Calculated properties

According to DFT-PBE, SnGeSiS6 in Cc has a shortest Si–neighbor distance in the first coordination shell of 2.133 Å and a first-shell Si bond distance (max.) of 2.179 Å. At the DFT-PBEsol level, PdNi3Ge2Si2 in Pm, #6 shows a shortest Si–neighbor distance in the first coordination shell of 2.233 Å and a first-shell Si bond distance (max.) of 2.729 Å. At the DFT-PBE level, GeSiO4 in Cc, #9 shows a shortest Si–neighbor distance in the first coordination shell of 1.623 Å and a first-shell Si bond distance (max.) of 1.639 Å. At the DFT-PBEsol level, GeSi2N4 in Pm, #6 shows a shortest Si–neighbor distance in the first coordination shell of 1.722 Å and a first-shell Si bond distance (max.) of 1.773 Å. According to DFT-PBE, Co2GeSi in P21 has a shortest Si–neighbor distance in the first coordination shell of 2.320 Å and a first-shell Si bond distance (max.) of 2.845 Å. According to DFT-PBE, Si3CO8 in C2/m, #12 has a shortest Si–neighbor distance in the first coordination shell of 1.674 Å and a first-shell Si bond distance (max.) of 1.948 Å. At the DFT-PBE level, YLuSi2O7 in C2, #5 shows a shortest Si–neighbor distance in the first coordination shell of 1.640 Å and a first-shell Si bond distance (max.) of 1.650 Å. At the DFT-PBE level, PdNi3Si4 in Pm, #6 shows a shortest Si–neighbor distance in the first coordination shell of 2.259 Å and a first-shell Si bond distance (max.) of 2.769 Å. At the DFT-PBE level, TiGeSi in P2, #3 shows a shortest Si–neighbor distance in the first coordination shell of 2.587 Å and a first-shell Si bond distance (max.) of 3.297 Å. At the DFT-PBE level, SnSi3S8 in C2, #5 shows a shortest Si–neighbor distance in the first coordination shell of 2.136 Å and a first-shell Si bond distance (max.) of 2.170 Å. At the DFT-PBEsol level, SnSi7Ge8 in Pm, #6 shows a shortest Si–neighbor distance in the first coordination shell of 2.352 Å and a first-shell Si bond distance (max.) of 2.439 Å. According to DFT-PBEsol, Sn2GeSiO8 in Pm has a shortest Si–neighbor distance in the first coordination shell of 1.759 Å and a first-shell Si bond distance (max.) of 1.905 Å.